Computed values

Within r²SCAN ΔSCF on r²SCAN+rVV10 geometries, an N atom (in C11H24N3Zr; bonded to 2 C and Zr; one of 2 alike) of reacted ZrCp(NMe2)3 (turned into C11H24N3Zr (with H from the slab, on O)) on dimerized (100) face of Si0.5Ge0.5, each dimer carrying OH on its silicon atom and H on its germanium atom, with the OH groups zigzagging from side to side along the row (coverage 0.82 per nm²) (remark: not checked against measurements; one random arrangement of the alloy; other products may be lower) is found to have a ΔBE N 1s vs. isolated ZrCp(NMe2)3 molecule (N bonded to 2 C and Zr, 3-atom average) of -1.05 eV, an initial-state part of the N 1s shift (relative to N bonded to 2 C and Zr in gaseous ZrCp(NMe2)3, a mean over 3 such atoms) of 0.19 eV and a final-state (screening) part of the N 1s shift (relative to N bonded to 2 C and Zr in gaseous ZrCp(NMe2)3, a mean over 3 such atoms) of -1.24 eV. Within PBEsol ΔSCF on r²SCAN+rVV10 geometries, an N atom (bonded to 2 C, and to Ti of the surface) of intact adsorbed pyridine on TiO2(001) (anatase, hydroxylated, terminal OH at 4.7 nm⁻²) (coverage 0.78 per nm²) (remark: not checked against measurements; the real surface's full reconstruction is left out) is found to have a N 1s core-level shift vs. N bonded to 2 C in gas-phase pyridine of 0.36 eV. Within PBEsol ΔSCF on r²SCAN+rVV10 geometries, an N atom (bonded to 2 C and Hf) of intact adsorbed Hf(NEtMe)4 on AlN(10-10) (clean surface) (coverage 0.59 per nm²) (remark: not checked against measurements; partly dissociated, with a bond stretched by over 18%; at best metastable, as a reacted form is lower) is found to have a N 1s core-level shift relative to N bonded to 2 C and one Hf in gas-phase Hf(NEtMe)4 of 0.21 eV. The Ti-Al pair (Ti_Si–Al_Si) in β-silicon nitride (charge -1, atom: N with 1 Si at 1.69 Å, 1 Al at 1.83 Å and 1 Ti at 1.83 Å, 1.8 Å from the defect) was studied in r²SCAN ΔSCF (remark: such values missed their lab check), where its nitrogen 1s core-electron binding energy minus its value at the same site in the defect-free lattice equals -1.67 eV, its N 1s binding energy minus its site-averaged value in the defect-free lattice equals -1.57 eV, its initial-state component of the nitrogen 1s XPS chemical shift, referenced to the same crystallographic site in the defect-free host equals -1.23 eV and its final-state contribution to the N 1s core-level shift relative to the same site in the perfect crystal equals -0.44 eV. Within HSE06 ΔSCF, an N atom (bonded to 4 Ga at 1.94 to 1.96 Å; 3.2 Å from the defect's centre; 4.2 Å into the GaN from the interface at the Ga face (0001) of GaN) at an N vacancy (charge 0; spin moment 1 μB; 4.2 Å into the GaN from the interface at the Ga face (0001) of GaN) in a stack of Al0.25Ga0.75N grown pseudomorphically on GaN(0001) (remark: atoms' shifts narrowly missed their lab check; one small model of the interface; the alloy is an ordered stand-in; the mean of any spin-split line) is found to have a N 1s BE shift vs. the same atom without the defect of -0.14 eV. An N atom (bonded to 2 C and Hf) of intact adsorbed Hf(NMe2)4 on beta-Ga2O3 (010) (clean surface) (coverage 0.73 per nm²) was studied in PBEsol ΔSCF on r²SCAN+rVV10 geometries (remark: not checked against measurements; the surface is metastable, as it has a lower form; partly dissociated, with a bond stretched by over 18%; a bond of the surface opens), where its shift of the nitrogen 1s binding energy from that of nitrogen bonded to 2 C and one Hf in tetrakis(dimethylamino)hafnium vapour equals 0.67 eV. Within HSE06 ΔSCF on r²SCAN+rVV10 geometries, an N atom (bonded to H, N and C) of intact adsorbed benzotriazole on bare Ge(100), with buckled dimers (p(2×2)) (coverage 0.78 per nm²) (remark: not checked against measurements; less sure, as electrons probably drifted into a level that the hole pulls down) is found to have a core-level N 1s binding-energy shift (relative to N bonded to H, C and N in gaseous benzotriazole) of -0.50 eV. An N atom (bonded to 2 C and Si, and to Mg of the surface; one of 2 alike) of intact adsorbed SiMe2(NMe2)2 on MgO(100) (clean surface) (coverage 0.71 per nm²) was studied in HSE06 ΔSCF on r²SCAN+rVV10 geometries (remark: not checked against measurements), where its N 1s BE shift referenced to N attached to 2 C and one Si in BDMADMS vapor equals 0.35 eV. An N atom (bonded to 2 C and Zr, and to Si of the surface) of intact adsorbed ZrCp(NMe2)3 on Si(100)-(2×1), with one F on each dimer atom (coverage 0.85 per nm²) was studied in PBEsol ΔSCF on r²SCAN+rVV10 geometries (remark: not checked against measurements; at best metastable, as a reacted form is lower), where its ΔBE N 1s vs. isolated ZrCp(NMe2)3 molecule (N bonded to 2 C and Zr, 3-atom average) equals 1.97 eV. Within PBEsol ΔSCF on r²SCAN+rVV10 geometries, an N atom (bonded to 2 C and Hf, and to Zn of the surface) of intact adsorbed HfCp(NMe2)3 on ZnO(0001) (wurtzite, hydroxylated, 5.6 bridging OH/nm²) (coverage 0.92 per nm²) (remark: not checked against measurements; the slab has an unscreened polarization field; partly dissociated, with a bond stretched by over 18%; a bond of the surface opens) is found to have a core-level N 1s binding-energy shift relative to N bonded to 2 C and Hf in gaseous HfCp(NMe2)3, a mean over 3 such atoms of -1.84 eV. Within RPBE ΔSCF on r²SCAN+rVV10 geometries, an N atom (bonded to 3 H, and to Ta of the surface) of intact adsorbed NH3 on bare cubic TaN(100), distorted (coverage 0.65 per nm²) (remark: not checked against measurements; the thin slab distorts; the surface is metastable, as it has a lower form; the slab is probably too thin, so it may be 0.4 eV off) is found to have a work-function-corrected N 1s binding energy shift vs. N with 3 bonded H neighbours in NH3 vapour (Φ of the adsorbate-free surface added) of -1.35 eV. Within HSE06 ΔSCF on r²SCAN+rVV10 geometries, an N atom (in C4H12HfN2; bonded to 2 C and Hf) of the adsorbed product of the step O-H* + O-Hf(NMe2)3* → (O)2Hf(NMe2)2* + HNMe2 (earlier: Hf(NMe2)4 binds at O-H and loses NMe2 as HNMe2) on amorphous HfO2 with 6.7 OH per nm² (coverage 0.84 per nm²) (remark: not checked against measurements; one small patch, and a learned potential made the glass; the product may have lower forms) is found to have a shift of the nitrogen 1s binding energy from that of nitrogen bonded to 2 C and one Hf in tetrakis(dimethylamino)hafnium vapour of -0.92 eV. Within LAK ΔSCF on r²SCAN geometries, an N atom (bonded to 4 Ti at 1.99 to 2.19 Å; 3.6 Å from the defect's centre; in the electrode's outer plane) at interstitial O (2.5 Å into the monoclinic ZrO2(010) from the electrode's outer plane) in a stack of monoclinic ZrO2(010) between TiN(001) electrodes with 5.5 more O per nm² (remark: atoms' shifts narrowly missed their lab check; one small model of the interface; includes a wider rearrangement of the stack; atoms move off their sites) is found to have a N 1s BE shift vs. the same atom without the defect of -0.51 eV. Within r²SCAN ΔSCF, the H-Mg pair (H_i–Mg_B) in boron nitride (BN) in F-43m (charge 0, atom: N with 3 B at 1.50 to 1.51 Å and 1 Mg at 1.82 Å, 1.8 Å from the defect) (remark: such values missed their lab check) is found to have a N 1s core-level shift relative to the perfect crystal of -1.39 eV, an initial-state term of ΔEB(N 1s) (defective minus perfect crystal) of -1.62 eV and a final-state relaxation contribution to the N 1s BE shift from the perfect-lattice value of 0.23 eV. An N atom (bonded to 3 Si at 1.72 to 1.84 Å; 5.0 Å from the defect's centre; 2.9 Å into the amorphous Si3N4 from the other interface) at an N vacancy (charge +1; 4.2 Å into the amorphous Si3N4 from the interface) in a stack of Si3N4/Si(111) stack was studied in PBEsol ΔSCF on HSE06 geometries (remark: atoms' shifts narrowly missed their lab check; one small model of the interface; atoms move off their sites), where its N 1s core-level shift with respect to the mean binding energy in the interior of a-Si3N4 without the defect equals 1.16 eV, its initial-state N 1s CLS vs. the mean line of the defect-free a-Si3N4 interior equals 1.57 eV and its final-state shift ΔEFS(N 1s) vs. the mean line inside a-Si3N4 without the defect equals -0.41 eV. An N atom (bonded to 2 C and Ta, and to Rh of the surface; one of 3 alike) of intact adsorbed Ta(NMe2)5 on bare (111)-oriented rhodium surface (coverage 1.01 per nm²) was studied in PBEsol ΔSCF on r²SCAN+rVV10 geometries (remark: not checked against measurements; at best metastable, as a reacted form is lower), where its core-level N 1s binding-energy shift (relative to N bonded to 2 C and Ta in gaseous Ta(NMe2)5, a mean over 5 such atoms, after adding the adsorbate-free surface's work function) equals 0.77 eV. An N atom (bonded to H and 2 C, and to Cu of the surface) of intact adsorbed HNEtMe on bare (111)-oriented copper surface (coverage 1.14 per nm²) was studied in PBEsol ΔSCF on r²SCAN+rVV10 geometries (remark: not checked against measurements), where its core-level N 1s binding-energy shift (relative to N bonded to H and 2 C in gaseous HNEtMe, after adding the adsorbate-free surface's work function) equals -0.13 eV. The Sn-Mg pair (Sn_Ga–Mg_Ga) in gallium(III) nitride (GaN) (charge 0, atom: N with 2 Ga at 1.93 Å, 1 Sn at 2.01 Å and 1 Mg at 2.06 Å, 2.0 Å from the defect) was studied in r²SCAN ΔSCF (remark: such values missed their lab check), where its N 1s core-level shift relative to the perfect crystal equals -0.18 eV, its initial-state term of ΔEB(N 1s) (defective minus perfect crystal) equals -0.22 eV and its final-state relaxation contribution to the N 1s BE shift from the perfect-lattice value equals 0.04 eV. An N atom (in C2H6N; bonded to 2 C, and to 2 Re of the surface) of the adsorbed product of the step SiMe3(NMe2) → SiMe3* + NMe2* on bare (0001)-oriented rhenium surface (coverage 0.95 per nm²) was studied in r²SCAN ΔSCF on r²SCAN+rVV10 geometries (remark: not checked against measurements; the product may have lower forms), where its core-level N 1s binding-energy shift (relative to N bonded to 2 C and Si in gaseous SiMe3(NMe2), after adding the adsorbate-free surface's work function) equals -0.23 eV, its initial-state term of the nitrogen 1s core-level shift (CLS) after adding the adsorbate-free surface's work function, taking nitrogen bonded to 2 C and Si in an isolated (CH₃)₃SiN(CH₃)₂ molecule as zero equals 2.81 eV and its ΔBE_final(N 1s) (screening term, vs N bonded to 2 C and Si in gas-phase Me3SiNMe2, adsorbate-free surface WF added) equals -3.04 eV. An N atom (bonded to 1 H at 1.02 Å and 2 Si at 1.69 to 1.72 Å; 2.8 Å from the defect's centre; 2.8 Å into the amorphous Si3N4 from the interface at the metal face (0001) of Al0.25Ga0.75N) at an N dangling bond (backed by two Si and one Ga) (charge -1; 1.1 Å into the amorphous Si3N4 from the interface at the metal face (0001) of Al0.25Ga0.75N) in a stack of Al0.25Ga0.75N capped with Si3N4 on its polar surfaces was studied in r²SCAN ΔSCF on HSE06 geometries (remark: atoms' shifts narrowly missed their lab check; one small model of the interface; includes this model's interface dipole), where its N 1s core-level shift relative to the mean binding energy inside defect-free Al0.25Ga0.75N equals -0.28 eV. Within r²SCAN ΔSCF on r²SCAN+rVV10 geometries, an N atom (bonded to 2 C and Zr) of intact adsorbed ZrCp(NMe2)3 on bare NiSi(010), in the setting Pnma, whose b is the shortest axis (coverage 0.44 per nm²) (remark: not checked against measurements; the thin slab distorts; the surface is metastable, as it has a lower form; partly dissociated, with a bond stretched by over 18%) is found to have a core-level N 1s binding-energy shift (relative to N bonded to 2 C and Zr in gaseous ZrCp(NMe2)3, a mean over 3 such atoms, after adding the adsorbate-free surface's work function) of -0.05 eV, an initial-state part of the N 1s shift (relative to N bonded to 2 C and Zr in gaseous ZrCp(NMe2)3, a mean over 3 such atoms, after adding the adsorbate-free surface's work function) of 1.94 eV and a final-state (screening) part of the N 1s shift (relative to N bonded to 2 C and Zr in gaseous ZrCp(NMe2)3, a mean over 3 such atoms, after adding the adsorbate-free surface's work function) of -1.99 eV. An N atom (in C8H24MoN4; bonded to 2 C and Mo; one of 3 alike) of reacted Mo(NMe2)4 (inserted into a surface Si-O bond) on amorphous SiO2 with 4.1 F per nm² (coverage 0.69 per nm²) was studied in PBEsol ΔSCF on r²SCAN+rVV10 geometries (remark: not checked against measurements; one small patch, and a learned potential made the glass; the surface is metastable, as it has a lower form; other products may be lower), where its N 1s XPS binding-energy shift relative to N bonded to 2 C and Mo in gaseous tetrakis(dimethylamino)molybdenum equals 0.08 eV. Within r²SCAN ΔSCF on r²SCAN+rVV10 geometries, an N atom (in C2H6N; bonded to 2 C, and to Zr of the surface; N-C 1.43 to 1.45 Å, N-surface Zr 2.13 Å) of the adsorbed product of the step Hf(NMe2)3* → Hf(NMe2)2* + NMe2* (earlier: Hf(NMe2)4 dissociates at its bond to NMe2) on clean monoclinic ZrO2(-111) surface (coverage 0.75 per nm²) (remark: not checked against measurements; the product may have lower forms) is found to have a shift of the nitrogen 1s binding energy from that of nitrogen bonded to 2 C and one Hf in tetrakis(dimethylamino)hafnium vapour of -0.32 eV, an initial-state (IS) shift of the N 1s core-electron binding energy from that of N attached to 2 C and Hf in gaseous Hf[N(CH₃)₂]₄ of 0.92 eV and a final-state contribution to the N 1s binding energy shift relative to N bonded to 2 C and Hf in gas-phase Hf(NMe2)4 of -1.24 eV. Within r²SCAN ΔSCF on r²SCAN+rVV10 geometries, an N atom (bonded to H, C and Si, and to Mo of the surface; one of 2 alike) of intact adsorbed SiH2(NHtBu)2 on bare (110)-oriented molybdenum surface (coverage 0.65 per nm²) (remark: not checked against measurements; at best metastable, as a reacted form is lower) is found to have a core-level N 1s binding-energy shift (relative to N bonded to H, C and Si in gaseous SiH2(NHtBu)2, after adding the adsorbate-free surface's work function) of -0.15 eV, an initial-state part of the N 1s shift (relative to N bonded to H, C and Si in gaseous SiH2(NHtBu)2, after adding the adsorbate-free surface's work function) of 2.44 eV and a final-state (screening) part of the N 1s shift (relative to N bonded to H, C and Si in gaseous SiH2(NHtBu)2, after adding the adsorbate-free surface's work function) of -2.59 eV. Within r²SCAN ΔSCF on r²SCAN+rVV10 geometries, an N atom (in C4H12NSi; bonded to 2 C and Si) of reacted SiMe3(NMe2) (split into C4H12NSi (on C) and CH3 (on C)) on bare diamond(100), with symmetric dimers (2×1) (coverage 0.99 per nm²) (remark: not checked against measurements; other products may be lower) is found to have a N 1s BE shift referenced to N attached to 2 C and one Si in TMSDMA vapor of 0.36 eV, an initial-state term of the nitrogen 1s core-level shift (CLS), taking nitrogen bonded to 2 C and Si in an isolated (CH₃)₃SiN(CH₃)₂ molecule as zero of 2.35 eV and a final-state (relaxation) part of the N 1s binding-energy shift vs N bound to 2 C and one Si in gaseous (dimethylamino)trimethylsilane of -1.99 eV. An N atom (bonded to 1 H at 1.01 Å and 3 Ga at 1.95 to 1.97 Å; bonded to the added H; 1.2 Å into the GaN from the interface at the Ga face (0001) of GaN) at interstitial H (charge +1; 2.2 Å into the GaN from the interface at the Ga face (0001) of GaN) in a stack of Al2O3 film on the GaN(0001) substrate was studied in HSE06 ΔSCF (remark: atoms' shifts narrowly missed their lab check; one small model of the interface; the glass has partly ordered), where its N 1s BE shift vs. the same atom without the defect equals 1.30 eV. Within RPBE ΔSCF on r²SCAN+rVV10 geometries, an N atom (bonded to 2 C and Hf; N-C 1.45 Å, N-Hf 2.09 Å) of intact adsorbed HfCp(NMe2)3 on Ir(111), with a quarter layer of O in fcc hollows (2×2) (coverage 0.98 per nm²) (remark: not checked against measurements; the hole is probably overscreened in this small cell; a charge-transfer final state, so the main line may lie higher) is found to have a core-level N 1s binding-energy shift (relative to N bonded to 2 C and Hf in gaseous HfCp(NMe2)3, a mean over 3 such atoms, after adding the adsorbate-free surface's work function) of 0.03 eV. An N atom (bonded to 1 Si at 1.77 Å and 3 Ga at 1.94 to 2.00 Å; bonded to the added Si; 1.5 Å into the GaN from the interface at the Ga face (0001) of GaN) at a Ga dangling bond (backed by three N) with Si in place of the Ga (charge +1; spin moment 1 μB; 0.8 Å into the GaN from the interface at the Ga face (0001) of GaN) in a stack of GaN capped with SiO2 on its polar surfaces was studied in r²SCAN ΔSCF on HSE06 geometries (remark: atoms' shifts narrowly missed their lab check; one small model of the interface; the mean of any spin-split line), where its N 1s BE shift vs. the same atom without the defect equals 1.04 eV. The Ti-N pair (Ti_Mo–N_S) in 2H-molybdenum disulphide in P63/mmc (2H polytype, at the measured lattice, charge -1, atom: N with 1 Ti at 1.97 Å and 2 Mo at 1.98 Å, part of the defect) was studied in r²SCAN ΔSCF (remark: such values missed their lab check), where its ΔEB(N 1s) relative to N_S (q = -1) equals -0.08 eV, its initial-state contribution to the N 1s core-level shift relative to substitutional N on the S site in charge state -1 equals 0.15 eV and its final-state contribution to the N 1s core-level shift relative to N on the S site in charge state -1 equals -0.23 eV. Within PBEsol ΔSCF on r²SCAN+rVV10 geometries, an N atom (in C12H33HfN4, which has no bond to the surface; bonded to 2 C and Hf; one of 3 alike) of reacted Hf(NEtMe)4 (turned into C12H33HfN4 (with H from the slab, with no bond to the surface)) on Ru(0001) surface with a monolayer of hydrogen adsorbed at fcc hollow sites (coverage 0.63 per nm²) (remark: not checked against measurements; other products may be lower; the hole is probably overscreened in this small cell) is found to have a core-level N 1s binding-energy shift (relative to N bonded to 2 C and Hf in gaseous Hf(NEtMe)4, after adding the adsorbate-free surface's work function) of 1.11 eV. Within HSE06 ΔSCF, an N atom (bonded to 2 Si at 1.73 to 1.77 Å and 1 Ga at 1.92 Å; 2.5 Å from the defect's centre; 1.2 Å into the amorphous Si3N4 from the interface at the Ga face (0001) of GaN) at an N vacancy (charge -1; 3.4 Å into the amorphous Si3N4 from the interface at the Ga face (0001) of GaN) in a stack of GaN capped with Si3N4 on its polar surfaces (remark: atoms' shifts narrowly missed their lab check; one small model of the interface; includes this model's interface dipole) is found to have a N 1s core-level shift relative to the mean binding energy inside defect-free GaN of -0.90 eV. An N atom (bonded to 2 C and Al; accepting an H bond from O; one of 3 alike) of intact adsorbed Al(NMe2)3 on hydroxylated α-Al2O3(0001) termination with 15.3 μ-OH/nm² (coverage 0.73 per nm²) was studied in r²SCAN ΔSCF on r²SCAN+rVV10 geometries (remark: not checked against measurements), where its shift in nitrogen 1s binding energy from that of N bonded to 2 C and Al in vapor-phase tris(dimethylamino)aluminum (TDMAA) equals -1.72 eV, its initial-state part of the N 1s shift (relative to N bonded to 2 C and Al in gaseous Al(NMe2)3) equals -0.94 eV and its final-state (screening) part of the N 1s shift (relative to N bonded to 2 C and Al in gaseous Al(NMe2)3) equals -0.78 eV.